Q: What does DFT-r2SCAN give for MgMnAu2 in No. 123?
A: The total magnetic moment per atom is 1.1 μ_B/atom.

Q: What does DFT-r2SCAN give for Ag2ZrF8 in No. 164?
A: The total magnetic moment per atom is 0.0 μ_B/atom.

Task: estimate the DFT-r2SCAN result for SrTiH5 in No. 62.
Answer: total magnetic moment per atom 0.0 μ_B/atom

Task: estimate the r²SCAN+U+rVV10 result for FeSO3·3H2O in P21/c.
Answer: total magnetic moment per atom 0.0 μ_B/atom